According to r2SCAN+rVV10 shifted to the HSE06 gap, H8 Mg5 O9 (space group #164) has a refractive index at 589 nm (across c) of 1.58 and a refractive index at 589 nm (along c) of 1.61.
At the r2SCAN+rVV10 shifted to the HSE06 gap level, Ag1 I1 Sr1 Te1 (space group #166) shows a refractive index at 589 nm (across c) of 2.55 and a refractive index at 589 nm (along c) of 2.48.
According to r2SCAN shifted to the HSE06 gap + spin-orbit coupling, Bi1 K1 Pb1 Se3 (space group #11) has a refractive index at 589 nm (at 21° from a) of 4.00, a refractive index at 589 nm (along b) of 4.47 and a refractive index at 589 nm (at 18° from c) of 4.39.
At the r2SCAN+rVV10 shifted to the HSE06 gap level, C<sub>6</sub>H<sub>8</sub>CuN<sub>6</sub>O<sub>8</sub> (space group #14) shows a refractive index at 589 nm (at 41° from c) of 1.54, a refractive index at 589 nm (along b) of 1.92 and a refractive index at 589 nm (at 15° from a) of 2.05.
According to r2SCAN+rVV10 shifted to the HSE06 gap, As1 Rb1 Sn1 (space group #186) has a refractive index at 589 nm (across c) of 4.03 and a refractive index at 589 nm (along c) of 2.85.
At the r2SCAN shifted to the HSE06 gap level, B2 Lu2 Na2 O10 Te1 (space group #14) shows a refractive index at 589 nm (nearly perpendicular to the ab plane) of 1.79, a refractive index at 589 nm (along b) of 1.79 and a refractive index at 589 nm (at 5° from a) of 1.80.
At the r2SCAN shifted to the HSE06 gap + spin-orbit coupling level, Hg1 I1 Po1 (space group #12) shows a refractive index at 589 nm (along b) of 2.74, a refractive index at 589 nm (at 33° from c) of 3.01 and a refractive index at 589 nm (at 39° from a) of 4.43.
According to r2SCAN+rVV10 shifted to the HSE06 gap, C7H6N4 (space group P21/c) has a refractive index at 589 nm (at 35° from a) of 1.58, a refractive index at 589 nm (along b) of 1.92 and a refractive index at 589 nm (at 24° from c) of 2.07.
At the r2SCAN+U shifted to the HSE06 gap level, Ba2V3F10 (space group C2/m) shows a refractive index at 589 nm (nearly perpendicular to the ab plane) of 1.59, a refractive index at 589 nm (at 17° from a) of 1.60 and a refractive index at 589 nm (at 15° from b) of 1.60.
According to r2SCAN+U+rVV10 shifted to the HSE06 gap, Fe1 O15 P5 (space group #11) has a refractive index at 589 nm (along b) of 1.61, a refractive index at 589 nm (at 52° from c) of 1.62 and a refractive index at 589 nm (at 36° from a) of 1.85.
At the r2SCAN+rVV10 shifted to the HSE06 gap level, C5H8N2 (space group P21/c) shows a refractive index at 589 nm (nearly perpendicular to the bc plane) of 1.55, a refractive index at 589 nm (along b) of 1.73 and a refractive index at 589 nm (at 6° from c) of 1.76.
According to r2SCAN+rVV10 shifted to the HSE06 gap, RbH2SeI (space group Pmma) has a refractive index at 589 nm (along a) of 1.68, a refractive index at 589 nm (along b) of 1.84 and a refractive index at 589 nm (along c) of 1.85.